Computed values

We ran HISS on Li2PbGeS3Se (space group Cm) and found that its calculated direct gap E_g,dir is 3.315 eV.

When TiCuAl4 (space group I4/mmm) is calculated with PBEsol, the lowest q = 0 optical phonon frequency ν_opt (minus sign if imaginary) is 24.04 cm^-1.

We ran PET-OMat-S (machine-learned potential) on Ca2IrInN (space group P4/mmm) (remark: without LO-TO splitting) and found that its highest Γ-point phonon frequency is 801 cm^-1.

When MgYZn4 (space group Immm) is calculated with HISS, the volume per atom is 19.0 A^3/atom.

We ran evGW0@PBEsol on KPdO6Br (space group P312) and found that its calculated E_gap is 3.46 eV.

When BaCdPt2Al (space group I-4m2) is calculated with OFR2, the volume per atom is 22.1 A^3/atom.

We ran r²SCAN on SrAl2C2 (space group P-3m1) and found that its volume per atom is 14.1 A^3/atom.

When Hf3Rh6Zn2Ga (space group Immm) (at 5 GPa) is calculated with TM, the volume per atom is 14.7 A^3/atom.

We ran PBEsol on WMoO4 (space group Imm2) and found that its lowest q = 0 optical phonon frequency ν_opt (minus sign if imaginary) is -170.0 cm^-1.

We ran vdW-DF2 on MgHf3ZrZn (space group I4/mmm) and found that its formation energy from the elements is -0.06 eV atom⁻¹.

We ran r²SCAN on HfTi3Pd2 (space group P4mm) and found that its volumetric mass density is 8.820 g/cm3, its mean nearest-neighbour distance is 2.757 Å, its length of lattice vector a is 3.138 Å, its c is 10.23 Å and its mean first-shell distance at the Pd site is 2.909 Å.

When VMn3Sn2C2 (space group P3m1) is calculated with PBEsol, the lowest q = 0 optical phonon frequency ν_opt (minus sign if imaginary) is 76.56 cm^-1.

We ran r²SCAN on Pt2AlGaGe2 (space group P-4m2) and found that its volume per atom is 17.5 A^3/atom.

When InAlGa2O6 (space group Cm) is calculated with HSE06, the calculated direct gap E_g,dir is 4.160 eV.

We ran r²SCAN on Pt6ZnGa (space group Cmmm) and found that its calculated E_gap is 0.00 eV.

We ran r²SCAN on PtN2 (space group Pa-3) (+2.4% biaxial strain in the (001) plane, other dimensions held) and found that its mean nearest-neighbour distance is 1.641 Å, its shortest N nearest-neighbour distance is 1.416 Å and its maximum first-shell bond length around nitrogen is 1.416 Å.

When MoW3S8 (space group P-6m2) is calculated with PBEsol+DMFT, the largest screened d-shell local moment in the paramagnetic phase is 0.000 μB and the largest equal-time local magnetic moment of any d shell is 1.718 μB.

When In6NP4As (space group R3) is calculated with LDA (remark: doubtful: it includes the strain energy of another functional's geometry), the formation energy from the elements is -0.15 eV atom⁻¹.

When K2CaSnO4 (space group P2/m) is calculated with mBEEF (remark: doubtful), the hole effective mass (harmonic mean over directions) is 1.533 m₀.

We ran SevenNet-0 (machine-learned potential) on KAgZn3S3O (space group Cm) and found that its formation energy from the elements is -0.81 eV atom⁻¹.

When NbRu5Si4 (space group P4/mmm) is calculated with PET-MAD-S 1.6 (machine-learned potential), the bulk elastic modulus is 223 GPa.

When In5P4Sb (space group Cm) (+3% uniaxial strain along [100], other dimensions held) is calculated with r²SCAN, the mean nearest-neighbour distance is 2.609 Å, the shortest P nearest-neighbour distance is 2.580 Å and the maximum first-shell bond length around phosphorus is 2.634 Å.

When Fr2MgZnI6 (space group P-3m1) is calculated with PET-MAD-S 1.6+D3(BJ) (machine-learned potential), the bulk elastic modulus is 17 GPa.

When Al2GaB6 (space group R-3m) is calculated with r²SCAN+D4, the volume per atom is 8.7 A^3/atom.

When Cd2SnS3 (space group Immm) is calculated with PET-MAD-S 1.6 (machine-learned potential), the G_Hill is 28.99 GPa, the polycrystalline Young's modulus (Hill) is 75.87 GPa, the maximum zone-centre phonon frequency ω_max of the modelled cell is 255.2 cm^-1, the Hill-averaged Poisson ratio is 0.309, the isotropic aggregate V_P is 4.312 km s⁻¹ and the transverse wave speed c_T in a polycrystalline solid is 2.268 km s⁻¹.

We ran HSE06 on CuAl2AsS2 (space group I-4m2) (on the lattice of CuGa2AsS2) and found that its calculated direct gap E_g,dir is 1.998 eV.

When Cd3ZnSe2Te2 (space group R3m) is calculated with r²SCAN, the formation energy from the elements is -0.65 eV atom⁻¹.

When SrCaMgPAs (space group Cmc21) is calculated with PBEsol, the θ_D from elastic constants is 335.2 K.

When CsLiSe (space group P4/nmm) is calculated with PET-OMat-S+D3(BJ) (machine-learned potential), the bulk elastic modulus is 21 GPa.

When Ge5SnS5Te (space group P3m1) is calculated with PBEsol, the formation energy from the elements is -0.20 eV atom⁻¹.

When Ga5Sb3Te3 (space group Pmm2) is calculated with HSE06, the volumetric mass density is 5.399 g/cm3, the mean nearest-neighbour distance is 2.625 Å, the length of lattice vector a is 4.285 Å, the unit-cell edge length b is 12.85 Å, the c is 6.124 Å and the average nearest-neighbor distance at the 4-coordinate Ga site is 2.653 Å.

We ran MS0 on BaAl2As2 (space group R-3m) (on the lattice of BaGa2As2) and found that its calculated E_gap is 0.00 eV.